formula; space group; method; permittivity at 633 nm (ε1); permittivity at 633 nm (ε2)
intermetallic HfPd6Pt5; Immm, No. 71; r²SCAN; -13; 24
intermetallic CaIrInSn; Amm2, No. 38; r²SCAN; -0.04; 14
Sc4Ni2C5; Pmm2; r²SCAN; 6.9; 18
yttrium cobalt nickel carbide (Y2CoNiC); P4/mmm, No. 123; r²SCAN; 0.01; 15